First-principles data

Calculations on Br migration by the interstitial mechanism in Ru2Al3 (space group I4/mmm) (in the slowest direction, along [001]) with PBEsol + harmonic transition-state theory on rescaled r2SCAN geometries and vibrations (remark: not checked against measurements; the small cell strains the interstitial, raising its energy; the small cell strains the saddle, raising its energy; most of the impurity would be trapped at vacancies, so a measured diffusivity would be lower; reaching this path from the most stable site may cost more) yield a log10 of the diffusivity in m²/s (100 °C) of -45.8, a log10 of the diffusivity in m²/s (400 °C) of -27.9, a log10 of the diffusivity in m²/s (800 °C) of -19.6, an activation energy of diffusion (Arrhenius slope at 400 °C) of 2.98 eV and a log10 of the diffusion prefactor D0 in m²/s (400 °C) of -5.6. With DD-PBE0 on r2SCAN geometries, we obtain for an extra Ta atom in fluorosilicate glass (SiOF) with 7% F (charge +1, mean over cells) (remark: not checked against measurements; the glass is a bond-switching model; a saddle is unconfirmed; a lower path may be missing; an electronic state is unsure) a barrier to migrate 10 Å from its lowest site of 3.88 eV. With DD-PBE0 on HSE06 geometries, we obtain for Be on B's site next to C on N's site in BN (space group F-43m) (charge -1, spin 1/2, about C3v symmetry, nucleus: N with 4 B at 1.55 to 1.59 Å, 2.45 Å from the atom with the most spin, mean of 3 alike) an isotropic ¹⁴N hyperfine coupling a of 11.1 MHz, an axial ¹⁴N hyperfine coupling b (A∥ = a + 2b) of 2.79 MHz, a quadrupole coupling eQVzz/h of ¹⁴N of 0.08 MHz and a net spin on the atom (in its Voronoi cell) of 0.045 electrons. Calculations on Fe in an interstitial position in zincblende gallium arsenide (space group F-43m) with HSE06 (remark: a lower state may be missing; a charge may not be stable; this method missed its lab check on levels) yield a zero phonon line (electron capture at charge +2) of 1.19 eV. With r2SCAN, we obtain for an Os-for-In substitution in cubic indium oxide (indium site having 6 oxygen neighbours, mean distance 2.19 Å, excess of spin-up over spin-down worth 2 μB at charge +3 and 3 μB at charge +2, charge +2 relaxed to a metastable form) (remark: from an extrapolated curve; such barriers missed their lab check, and real ones can be far lower) a classical capture barrier from the configuration-coordinate curves (electron capture at charge +3) of 0.02 eV. Calculations on the fifth transition state in the aqueous cleavage of the Si-N bond of Si(NH2)3-N(SiH3)2 (a cluster model of silicon nitride) by water (helped by H3PO4) (3 further explicit waters, etchant at 1 mol/L, associative path; at this point: H transfer) with ωB97M-V/SMD//B3LYP-D4 yield a Si-N Wiberg bond order (bond to the leaving group) of 0.64. With r2SCAN with semicore states, we obtain for an O atom (bonded to 4 In at 2.08 to 2.47 Å) in amorphous oxide of In and Ga in the atomic ratio 2:1 (melt-quench model no. 8, without defects) (remark: such values missed their lab check; a learned potential made the glass) a quadrupole coupling C_Q of ¹⁷O of -1.71 MHz. Calculations on a Na-for-Mg substitution in tetragonal ordered Mg0.5Zn0.5Se (space group P-4m2) (atomically ordered alloy) with r2SCAN+rVV10 with HSE06 band edges + a polaron self-interaction correction (remark: the host's gap may be too narrow; this method missed its lab check) yield a transition level above valence band (0/-1) of 0.74 eV and a transition level below conduction band (0/-1) of 2.20 eV. Calculations on COOH coadsorbed with EtCp on Ru(10-15) (EtCp preadsorbed at 1.8 nm⁻²) (1.69 nm² surface supercell) with r2SCAN+rVV10//rev-vdW-DF2 (remark: the same calculation in rev-vdW-DF2 missed its lab check on clean surfaces; the clean surface's cell may differ in width) yield a change in adsorption energy from the clean surface (positive if weaker) of -0.11 eV. Calculations on a defect pair of a C-for-Si substitution and F in an interstitial position in alpha-quartz silica (space group P3_221) (spin-polarized, total moment 1 μB at charge state -2 and 0 μB at charge state -3) with HSE06 (remark: it has rearranged away from the named sites; the pair isn't bound at some charges; an unsure charge correction) yield a mass-weighted displacement ΔQ between the charge states (-2/-3) of 15.00 amu^½ Å and a largest displacement of an atom between the charge states (-2/-3) of 1.61 Å. Calculations on an N atom (bonded to 2 C and Sn, and to Ge of the surface; one of 2 alike) of intact adsorbed Sn(NMe2)4 on unpassivated germanium (100) in the p(2×2) tilted-dimer structure (coverage 0.78 × 10¹⁴ cm⁻²) with r2SCAN ΔSCF on r2SCAN+rVV10 geometries (remark: its lab check passed, but had no case like this; at best metastable, as a reacted form is lower; less sure, as electrons probably drifted into a level that the hole pulls down) yield a core-level N 1s binding energy (from the vacuum level of the adsorbate-free surface, calibrated to one measured line) of 403.95 eV. With HSE06, we obtain for interstitial O next to interstitial O in HfO2 (space group Pca21) (charge +1, spin 1/2, about C1 symmetry, nucleus: O with 3 Hf at 2.06 to 2.18 Å, 3.36 Å from the atom with the most spin) (remark: this charge is never the stable one; the electron may be partly the host's own) a principal ¹⁷O hyperfine value (smallest in size) of -0.34 MHz, a principal ¹⁷O hyperfine value (middle in size) of -0.39 MHz, a principal ¹⁷O hyperfine value (largest in size) of -10.7 MHz and a core-polarization part of the isotropic ¹⁷O hyperfine coupling of 2.67 MHz.